Simulation summary

Calculations on Na3TbBi2S6 in C2/m with HSE06 (remark: 4f levels left out) yield a calculated band gap with SOC of 2.15 eV and a calculated Eg^dir (with SOC) of 2.34 eV.
With HSE06, we obtain for monoclinic K3NdBi2Se6 in C2/m (remark: 4f levels left out) a calculated band gap with SOC of 2.00 eV and a calculated Eg^dir (with SOC) of 2.08 eV.
Calculations on monoclinic Cs3Er2NpS6 in C2/m with r2SCAN+rVV10 (remark: 4f levels left out) yield a calculated band gap with SOC of 0.70 eV.
With HSE06, we obtain for tetragonal Rb2TlHoF6 in I4/m (remark: 4f levels left out) a calculated band gap with SOC of 5.86 eV and a calculated Eg^dir (with SOC) of 5.88 eV.